crystal & method & remark & harmonic-oscillator adsorption free energy at 10 Pa, 200 °C [eV] & harmonic-oscillator adsorption free energy at 10 Pa, 300 °C [eV] & harmonic-oscillator adsorption free energy at 10 Pa, 400 °C [eV] \\
\hline
MoBr4* on Mo(321) & r2SCAN+rVV10//rev-vdW-DF2 & the same calculation in rev-vdW-DF2 missed its lab check on binding energies & -5.46 & -5.18 & -4.90 \\